## underdense amorphous InGaZnO4 of density 5.24 g/cm³, O atom (bonded to 1 In and 2 Ga; 3.58 Å from the defect) at an O vacancy (charge 0; the missing O was bonded to 2 In and 1 Zn; nearest metals In at 1.6 Å, In at 1.7 Å, Zn at 2.2 Å, Ga at 3.2 Å and Zn at 3.3 Å)
HSE06 on r2SCAN geometries results
remark: such values missed their lab check; a learned potential made the glass
quadrupole coupling C_Q of ¹⁷O: 4.04 MHz